Computed values

InAuSb2 in P-4m2, no. 115 by DFT-PBEsol → lowest optical phonon at the zone centre (negative if imaginary) 33.87 cm⁻¹
cubic perovskite lead titanate by LAK → lowest optical phonon at the zone centre (negative if imaginary) -170.1 cm⁻¹
ordered GaP0.875Sb0.125 in Cm, no. 8 by GFN1-xTB (tight binding) → lowest optical phonon at the zone centre (negative if imaginary) 32.43 cm⁻¹
MoAl in Cmmm, no. 65, +4.5% axial strain in the [100] direction by DFT-r2SCAN → lowest optical phonon at the zone centre (negative if imaginary) 127.6 cm⁻¹
Fe2CoPdNi4 in Pmmm, no. 47 by SevenNet-0 (machine-learned potential) → lowest optical phonon at the zone centre (negative if imaginary) 98.16 cm⁻¹
GeSi2 in Imm2, no. 44, P = 1 GPa by DFT (LDA) → lowest optical phonon at the zone centre (negative if imaginary) 102.9 cm⁻¹
InPb2ReO6 in Fm-3m by SevenNet-l3i5 (machine-learned potential) → lowest optical phonon at the zone centre (negative if imaginary) -147.0 cm⁻¹
gallium tantalate in I41/amd, no. 141 by DFT-PBEsol → lowest optical phonon at the zone centre (negative if imaginary) 109.8 cm⁻¹
Sc2InN3 in P-3m1, no. 164 by SevenNet-0 (machine-learned potential) → lowest optical phonon at the zone centre (negative if imaginary) 123.5 cm⁻¹
PtFe5 in Cmmm, no. 65 by MACE-MPA-0 (machine-learned potential) → lowest optical phonon at the zone centre (negative if imaginary) 113.6 cm⁻¹
MnPt2Ni9 in Cmmm, no. 65 by PET-OMat-S (machine-learned potential) → lowest optical phonon at the zone centre (negative if imaginary) 78.81 cm⁻¹
Si8C7Ge in P3m1, no. 156 by GFN1-xTB (tight binding) → lowest optical phonon at the zone centre (negative if imaginary) 33.38 cm⁻¹
β-gallium telluride by DFT (LDA) → lowest optical phonon at the zone centre (negative if imaginary) 18.00 cm⁻¹
hcp gold by EAM (force field) → lowest optical phonon at the zone centre (negative if imaginary) 52.63 cm⁻¹
MgHgZnO3 in P3m1, no. 156 by revPBE → lowest optical phonon at the zone centre (negative if imaginary) 37.07 cm⁻¹
Sr4ZrO6 in R-3c by rigid-ion Morse (force field) → lowest optical phonon at the zone centre (negative if imaginary) 54.99 cm⁻¹
delta′-NbN in P63/mmc by DFT-PBE → lowest optical phonon at the zone centre (negative if imaginary) 167.0 cm⁻¹
RuCuAl in F-43m, no. 216, biaxial ε∥ = +3%, (111) plane by DFT-PBE → lowest optical phonon at the zone centre (negative if imaginary) 203.7 cm⁻¹
MoAl2 in I4/mmm by DFT-PBE → lowest optical phonon at the zone centre (negative if imaginary) 241.6 cm⁻¹
HfCrW in Imma, no. 74 by SevenNet-0 (machine-learned potential) → lowest optical phonon at the zone centre (negative if imaginary) 64.97 cm⁻¹
ordered W0.25Mo0.75S1.25Se0.75 in Pm, no. 6 by GFN1-xTB (tight binding) (remark: doubtful: it relaxed to a cell whose proportions differ from the given one's by over 8%) → lowest optical phonon at the zone centre (negative if imaginary) 17.91 cm⁻¹
MgSc2N2F2 in F-43m by SevenNet-0 (machine-learned potential) → lowest optical phonon at the zone centre (negative if imaginary) 73.80 cm⁻¹
CaGaScN2 in R3m, no. 160 by PET-MAD-S 1.6 (machine-learned potential) → lowest optical phonon at the zone centre (negative if imaginary) 122.5 cm⁻¹
ordered Ba0.5Ca0.5HfO3 in Pm, no. 6 by MACE-MPA-0 (machine-learned potential) (remark: doubtful) → lowest optical phonon at the zone centre (negative if imaginary) 67.67 cm⁻¹